DFT results

Ge3C (P3m1, #156) by PBEsol => volume per atom 17.1 Å³/atom
CoPtNi6 (P4/mmm, #123) by EAM (force field) => G_Hill 74.81 GPa, Hill Young's modulus E_H 198.9 GPa, c11 252.8 GPa, c12 167.8 GPa, c13 166.8 GPa, c33 242.4 GPa
Li4SiGeO6 (Cm, #8), +2.4% [001] uniaxial strain, lateral dimensions fixed by vdW-DF2 => hole effective mass (harmonic mean over directions) 3.211 mₑ, ΔE vs. the undeformed cell 2.505 meV per atom, uniaxial tensile stress (negative in compression) 3.037 GPa
SnGeSi6 (P-42m), at 6 GPa by SevenNet-0 (machine-learned potential) => volume per atom 20.7 Å³/atom
Zn2HgS3 (P3m1, #156) by Stillinger-Weber (force field) => volume per atom 21.5 Å³/atom
Sn4S7Te (R3m, #160), (0001) plane strained biaxially by +2% by SevenNet-l3i5 (machine-learned potential) => ΔE vs. the undeformed cell 3.455 meV per atom, average in-plane normal stress (+ tensile, − compressive) 1.041 GPa
GeSi3 (R3m, #160), -1.2% strain applied along the [0001] axis by GFN1-xTB (tight binding) => hole effective mass (harmonic mean over directions) 0.333 mₑ
Co3In2S2 (R-3m), +2.25% shear strain between [0001] and [11-20] by rSCAN => density of states within about 0.2 eV of the Fermi energy 0.644 states/eV per atom
InS, atomically thin sheet, biaxial strain ε_∥ = +0.5% by LDA => EA 4.01 eV
C, atomically thin sheet, uniaxially strained in-plane by +0.5%, normal to a shortest lattice vector by HSE06 (remark: doubtful) => vacuum work function 4.32 eV
Zr2Al (I4/mcm, #140), (001) plane strained biaxially by +0.8% by PBEsol => density of states within about 0.2 eV of the Fermi energy 1.091 states/eV per atom, ΔE vs. the undeformed cell 0.883 meV per atom, average in-plane normal stress (+ tensile, − compressive) 0.856 GPa
Ba2TiSnO6 (P4/mmm, #123), -1% strain applied along the [001] axis by r2SCAN+rVV10 => calculated lowest direct band-gap energy E_dir 3.286 eV
TiSn3O8 (I-42m, #121) by PBEsol => crystallographic density D_x 6.693 g/cc, mean nearest-neighbour distance 1.967 Å, cell parameter a 4.978 Å, cell length c 10.65 Å, avg. 1NN shell distance (Sn site) 2.114 Å
LaPd2Si3 (P6/mmm, #191) by PBEsol => volume per atom 16.9 Å³/atom
SnGeS2 (Pmn2_1, #31) by HSE06 => calculated band-gap energy 1.40 eV
BePO3, atomically thin sheet by HSE06 => calculated band-gap energy 4.81 eV